DFT results

- BiSb$_{3}$Se$_{3}$Te$_{3}$ in R3m: PBE0 calculated band gap E$_{g}$ 0.92 eV
- GeSi$_{11}$ in R3: r2SCAN lowest zone-centre optic mode frequency (negative when imaginary) 101.4 cm^-1
- Ba$_{3}$ZrTi$_{2}$O$_{9}$ in Amm2: r2SCAN formation energy from the elements -3.46 eV/atom
- Cu2PbO2 in C2/c: LDA electron effective mass 0.35 mₑ
- graphite (carbon) in P6$_{3}$/mmc: LDA lowest zone-centre optic mode frequency (negative when imaginary) 45.06 cm^-1
- Ag$_{2}$H$_{2}$OSe in Pm, at the lattice parameters of Ag$_{2}$H$_{2}$OS: mBJ calculated minimum vertical band gap 0.947 eV
- In$_{2}$GaAlS$_{6}$ in Cm: PBE+D3(BJ) calculated band gap E$_{g}$ 1.09 eV
- vanadium(II) oxide (VO) in Pm$\bar{3}$m, at the lattice parameters of NbO: PBEsol N(E) within ~0.2 eV of E$_{F}$ 0.779 states/eV per atom, spin polarization near the Fermi level 24.97 %, maximum local spin moment 0.152 μ_B